* Y₄PtTeSe₂ in P2/m: r²SCAN+rVV10 minimum yttrium–platinum bond distance d_min 2.81 angstrom, minimum yttrium–selenium bond distance d_min 2.85 angstrom, minimum yttrium–tellurium bond distance d_min 3.02 angstrom
* K₂CoSi₃O₈ in P1: hybrid DFT (HSE06) largest sphere-integrated Co moment magnitude 2.52 μ_B